Task: estimate the r²SCAN result for a thin (11-20)-oriented layer of Fe3CoNi (about 7 Å thick, with Ru for the outermost Fe).
Answer: net magnetic moment 2.09 μB per atom